DFT results

Co₂Ta₉S₆ in #189, ε_biax = -0.75% in the (0001) plane | DFT (PBE) | DOS within ~0.4 eV of EF 0.524 states/eV per atom | energy relative to the unstrained structure 1.336 meV/atom | mean in-plane stress (negative in compression) -1.439 GPa